Computed values

reaction AlH2(hfac)* → AlH2* + hfac* on Al-terminated θ-CuAl2(001), hfac: hexafluoroacetylacetonate | rev-vdW-DF2 (remark: this method missed its lab check; DFT didn't follow the whole path) | activation barrier relative to the adsorbed reactant 0.88 eV | transition-state level on the energy profile, with the gas-phase reactant as zero -1.85 eV
splitting of CH2OH* into CH2* and OH* on the NiSi2(111) surface with silicon as the outermost layer | optB88-vdW//rev-vdW-DF2 (remark: the same calculation in rev-vdW-DF2 missed its lab check) | activation barrier relative to the adsorbed reactant 0.77 eV
bond-breaking step CH3CH2OH* → CH2CH2OH* + H* on fluorine-precovered iridium (111), 11.6 F nm⁻², surface cell area 1.03 nm² | rev-vdW-DF2 (remark: this method missed its lab check on clean surfaces' barriers) | activation barrier relative to the adsorbed reactant 0.50 eV | reverse Ea relative to isolated adsorbed products 0.62 eV | transition-state energy relative to that on the clean surface, both referenced to the gas phase -1.50 eV
reaction Al(hfac)* → Al* + hfac* on Ru(0001), hfac: hexafluoroacetylacetonate | optB88-vdW//rev-vdW-DF2 (remark: the same calculation in rev-vdW-DF2 missed its lab check) | activation barrier relative to the adsorbed reactant 1.45 eV
cleavage of Pt(CH2)(CH3)(CO)2* into Pt(CH3)(CO)2* and CH2* on PtSi(011) terminated by Si (axis convention b < a < c) | rev-vdW-DF2 (remark: this method missed its lab check) | activation barrier relative to the adsorbed reactant 0.68 eV
elementary step TiBr4* → TiBr3* + Br* on the Si termination of C54-TiSi2(111) at 8.8 nm⁻² Si precoverage, surface cell area 1.36 nm² | RPBE//rev-vdW-DF2 (remark: the reactant is unbound in this method, so this means little) | activation barrier relative to the adsorbed reactant 0.43 eV
SiH2F2* dissociation to SiH2F* + F* over the hexagonal MoSi2(10-11) surface with Si termination | optB88-vdW//rev-vdW-DF2 (remark: the same calculation in rev-vdW-DF2 missed its lab check) | activation barrier relative to the adsorbed reactant 0.86 eV | transition-state level on the energy profile, with the gas-phase reactant as zero 0.55 eV
splitting of CH3NH2* into CH3* and NH2* on the Al3Ti(110) surface with aluminum as the outermost layer | optB88-vdW//rev-vdW-DF2 (remark: the same calculation in rev-vdW-DF2 missed its lab check) | activation barrier relative to the adsorbed reactant 1.87 eV | transition-state level on the energy profile, with the gas-phase reactant as zero 0.81 eV
H loss from cyclo[C(CHCH2)CHCH(O)CHCHCH]* to the surface, giving cyclo[C(CCH2)CHCH(O)CHCHCH]* + H*, on Mo(111) | RPBE//rev-vdW-DF2 | activation barrier relative to the adsorbed reactant 0.84 eV
RuCl3* ⟶ RuCl2* + Cl* dissociation on the mixed Ru/Si-terminated (110) facet of RuSi (CsCl type) | r2SCAN+rVV10//rev-vdW-DF2 (remark: the same calculation in rev-vdW-DF2 missed its lab check; the saddle has no imaginary mode on a rigid slab) | activation barrier relative to the adsorbed reactant 0.35 eV
bond-breaking step RhCl(PF3)2* → Rh(PF3)2* + Cl* on chlorine-precovered rhodium (111), 2.5 Cl nm⁻², surface cell area 1.57 nm² | r2SCAN+rVV10//rev-vdW-DF2 (remark: the same calculation in rev-vdW-DF2 missed its lab check on clean surfaces' barriers; it may split as it lands; the slab's lower magnetic state isn't used) | activation barrier relative to the adsorbed reactant 0.09 eV
cleavage of hydrogen from surface-bound AlHCl, with AlCl and H both staying adsorbed, on Al3Ta(110) terminated by aluminum | optB88-vdW//rev-vdW-DF2 (remark: the same calculation in rev-vdW-DF2 missed its lab check) | activation barrier relative to the adsorbed reactant 0.62 eV
the reaction AlF2* → AlF* + F* on Al/Co-terminated CoAl(110) | RPBE//rev-vdW-DF2 | activation barrier relative to the adsorbed reactant 0.69 eV
the reaction Rh(CH2CHCH2)2(CH2CHCH)* → Rh(CH2CHCH2)2* + CH2CHCH* on Si-terminated MnP-type RhSi(011) (axes b < a < c) | optB88-vdW//rev-vdW-DF2 (remark: the same calculation in rev-vdW-DF2 missed its lab check; the saddle has no imaginary mode on a rigid slab; the barrier may be too low, as DFT didn't follow the whole path) | activation barrier relative to the adsorbed reactant 0.68 eV
*WCl2 → *WCl + *Cl over W(110) | optB88-vdW//rev-vdW-DF2 (remark: the same calculation in rev-vdW-DF2 missed its lab check) | activation barrier relative to the adsorbed reactant 0.75 eV
reaction Ti(CH3)2Cp2* → Ti(cyclo[CCHCHCHCH])(CH3)2(Cp)* + H* on Si-terminated TiSi(210) (axes b < c < a) | rev-vdW-DF2 (remark: this method missed its lab check) | activation barrier relative to the adsorbed reactant 1.21 eV | transition-state level on the energy profile, with the gas-phase reactant as zero 0.13 eV